First-principles data

ordered Ge0.5Si0.5As in Cm, #8 / DFT (r2SCAN) / atomic volume 24.6 Å³/atom
TiMo2Sb3Te4 in Fmm2, #42 / r²SCAN+rVV10 / atomic volume 22.7 Å³/atom